Task: estimate the PBEsol+DMFT result for neutral Va_Mo (site 2 of 2) in Mo2VSe6 (space group Cm, No. 8) (supercell of 27 atoms).
Answer: long-time d-shell moment in the paramagnet (maximum over sites) 0.403 μB and highest instantaneous on-site magnetic moment of the d electrons 1.861 μB

Task: estimate the PBEsol+DMFT result for NbVO4 (space group Pmc2_1, No. 26).
Answer: long-time d-shell moment in the paramagnet (maximum over sites) 1.933 μB and highest instantaneous on-site magnetic moment of the d electrons 2.151 μB

Q: What does PBEsol+DMFT give for Ca4Rh2Zn3(100) (space group C2/m, No. 12) (film thickness 14.5 Å)?
A: The long-time d-shell moment in the paramagnet (maximum over sites) is 0.017 μB, the highest instantaneous on-site magnetic moment of the d electrons is 0.920 μB and the quasiparticle mass enhancement 1/Z is 1.014.

Task: estimate the PBEsol+DMFT result for ordered Ta0.75Nb0.25Fe3 (space group Im-3m, No. 229).
Answer: long-time d-shell moment in the paramagnet (maximum over sites) 0.745 μB, highest instantaneous on-site magnetic moment of the d electrons 1.894 μB and quasiparticle mass enhancement 1/Z 2.102

Task: estimate the PBEsol+DMFT result for NiC2N2S2 (space group C2/m).
Answer: long-time d-shell moment in the paramagnet (maximum over sites) 1.745 μB and highest instantaneous on-site magnetic moment of the d electrons 1.831 μB

Q: What does PBEsol+DMFT give for SnNb2MoS8 (space group P3m1, No. 156)?
A: The long-time d-shell moment in the paramagnet (maximum over sites) is 0.274 μB and the highest instantaneous on-site magnetic moment of the d electrons is 1.759 μB.

Task: estimate the PBEsol+DMFT result for the (11-20) surface of Cr2WMoN4 (space group P-6m2) (7.0 Å film).
Answer: long-time d-shell moment in the paramagnet (maximum over sites) 1.398 μB, highest instantaneous on-site magnetic moment of the d electrons 2.393 μB and quasiparticle mass enhancement 1/Z 2.146

Q: What does PBEsol+DMFT give for CsVP2S7 (space group C2, No. 5)?
A: The long-time d-shell moment in the paramagnet (maximum over sites) is 2.053 μB and the highest instantaneous on-site magnetic moment of the d electrons is 2.356 μB.